Q: What does HSE06@PBE give for a 2D sheet of MoSe2 (molybdenum diselenide) (2L, parallel orientation, Se eclipsing Se)?
A: The IP is 5.42 eV.

Q: What does BLYP give for NaAgCl2 [P4/mmm] (1 + 1 superlattice)?
A: The formation energy is -1.23 eV atom⁻¹.

Q: What does PET-OMat-S (machine-learned potential) give for HfZrNbNiSi4 [P1] (2/2 superlattice)?
A: The incompressibility is 145 GPa.

Task: estimate the RPBE result for NiPt2 [Fm-3m].
Answer: electronic DOS in a window of about ±0.4 eV centered on the Fermi energy 1.315 states/eV per atom, spin polarization P close to the Fermi level -31.11 % and maximum local spin moment 0.889 μ_B

Q: What does PW91 give for NiPtFe2 [P4/mmm] (1/1 superlattice)?
A: The electronic DOS in a window of about ±0.4 eV centered on the Fermi energy is 0.772 states/eV per atom, the spin polarization P close to the Fermi level is -52.96 % and the maximum local spin moment is 2.908 μ_B.

Q: What does PBEsol give for Tl2Al2SSe3 [P3m1]?
A: The calculated energy gap is 0.56 eV.

Q: What does PBEsol give for Hf2CN [C2/m] (remark: doubtful: it includes the strain energy of another functional's geometry)?
A: The formation energy is -1.56 eV atom⁻¹.

Task: estimate the PBE+rVV10L result for PdBrCl [P2/c] (2/2 superlattice) (remark: doubtful).
Answer: harmonic average of the effective mass of holes over crystal directions 2.104 m0

Task: estimate the PBE+D3(BJ) result for a 2D sheet of ordered GaSe0.5S0.5 (2L, θ = 180°, S-over-hollow registry).
Answer: interlayer binding energy of the bilayer 0.291 J/m²

Task: estimate the PET-OMat-S (machine-learned potential) result for MoWGe2Si2 [Cmmm] (1 + 1 superlattice).
Answer: Debye temperature from elastic constants 523.2 K

Task: estimate the PBE result for half-Heusler LuPtBi.
Answer: formation energy -1.00 eV atom⁻¹

Task: estimate the PET-OMAD-S (machine-learned potential) result for TaAs2 (tantalum diarsenide) [I4/mmm].
Answer: average volume per atom 16.4 Å³ per atom

Task: estimate the HSE06@PBE result for a 2D sheet of Sb2SeTe2 (180°-twisted bilayer, Te-on-Sb stacking) (remark: doubtful).
Answer: electron affinity 4.69 eV

Q: What does PBE0@PBE give for ordered HfSn0.5Si0.5O4 [Pc] (2/2 superlattice)?
A: The calculated energy gap is 5.35 eV.

Task: estimate the optB86b-vdW result for hexagonal MnNiGe [P6_3/mmc].
Answer: formation energy -0.22 eV atom⁻¹

Q: What does PBE+D3(BJ) give for a sheet of MoSeTe (two layers, turned 180°, Te over Se)?
A: The lattice parameter along the a axis is 3.389 Å, the nearest-neighbor distance averaged over all atoms is 2.599 Å, the vertical distance between the top and bottom atoms is 10.76 Å and the center-to-center interlayer distance is 7.256 Å.

Task: estimate the MACE-MPA-0 (machine-learned potential) result for GaSbAl2N2As2 [P3m1] (1/1 superlattice).
Answer: polycrystalline shear modulus in the Voigt-Reuss-Hill approximation 13.22 GPa, polycrystalline Young's modulus (Hill) 37.59 GPa, stiffness matrix element C11 107.7 GPa, stiffness matrix element C12 81.84 GPa, stiffness matrix element C13 60.62 GPa and stiffness matrix element C33 104.4 GPa

Task: estimate the LDA result for a sheet of Bi3N4.
Answer: electronic DOS in a window of about ±0.2 eV centered on the Fermi energy 0.620 states/eV per atom

Task: estimate the LDA result for SiGeN2O [Cm] (2/2 superlattice).
Answer: average volume per atom 12.6 Å³ per atom

Task: estimate the SevenNet-0 (machine-learned potential) result for ordered In0.5Al0.5Sb0.25As0.5P0.25 [Pmm2] (2/2 superlattice).
Answer: average volume per atom 27.1 Å³ per atom

Task: estimate the PBE result for ZrN (zirconium nitride) [P6_3/mmc].
Answer: lattice parameter along the a axis 3.192 Å, unit cell dimension c 5.495 Å, ρ 7.207 g/cm^3, nearest-neighbor distance averaged over all atoms 2.299 Å and average distance d_avg from Zr to the 6 nearest atoms 2.299 Å
In experiments on ZrN (Fm-3m), the density is 7.29 g/cm³.

Task: estimate the r²SCAN+rVV10 result for a 2D sheet of CrSe2 (chromium diselenide) (bilayer, parallel stacking, Se over Cr).
Answer: electronic DOS in a window of about ±0.2 eV centered on the Fermi energy 0.587 states/eV per atom, spin polarization P close to the Fermi level 68.85 %, maximum local spin moment 2.632 μ_B and interlayer binding energy of the bilayer 0.347 J/m²

Task: estimate the PBE result for MnFe2Co [P-6m2] (remark: doubtful).
Answer: electronic DOS in a window of about ±0.4 eV centered on the Fermi energy 1.292 states/eV per atom, spin polarization P close to the Fermi level -6.05 % and maximum local spin moment 1.391 μ_B

Task: estimate the LDA result for a 2D sheet of GeSb2Te4 (GST124) (bilayer, one layer rotated by 180°, Te directly above Te) (remark: doubtful).
Answer: electron affinity 4.23 eV

Q: What does PET-OMat-S (machine-learned potential) give for ordered In0.5Ga0.25Al0.25As0.5P0.5 [Cm] (2/2 superlattice)?
A: The average volume per atom is 25.0 Å³ per atom.

Task: estimate the PBE result for chalcopyrite copper gallium sulfide [I-42d].
Answer: electron effective mass m* 0.12 m0
Experiment gives it an electron mass of 0.13 m_e (phase-shift-difference).

Task: estimate the PBE result for LaYO3 [P-3m1] (2 + 2 superlattice).
Answer: ρ 6.039 g/cm^3, nearest-neighbor distance averaged over all atoms 2.365 Å, lattice parameter along the a axis 3.815 Å, unit cell dimension c 12.03 Å, average distance d_avg from La to the 7 nearest atoms 2.510 Å and average distance d_avg from Y to the 7 nearest atoms 2.422 Å

Task: estimate the r2SCAN result for Nb2CN [P-6m2] (1 + 1 superlattice).
Answer: ρ 7.870 g/cm^3, nearest-neighbor distance averaged over all atoms 2.243 Å, lattice parameter along the a axis 3.004 Å, unit cell dimension c 5.721 Å, average distance d_avg from N to the 6 nearest atoms 2.257 Å and average distance d_avg from C to the 6 nearest atoms 2.238 Å

Task: estimate the PBEsol result for TiZrSi [Cmcm].
Answer: formation energy -0.72 eV atom⁻¹

Task: estimate the PBE result for WAlN2 [P3m1].
Answer: electronic DOS in a window of about ±0.4 eV centered on the Fermi energy 0.552 states/eV per atom

Task: estimate the PBE result for ordered Na0.5Li0.5Ta0.5Nb0.5O3 [R3] (2/2 superlattice).
Answer: average volume per atom 11.7 Å³ per atom

Task: estimate the PET-OMAD-S (machine-learned potential) result for TiNbCuRuAl4 [Pmm2] (1/1 superlattice).
Answer: average volume per atom 14.8 Å³ per atom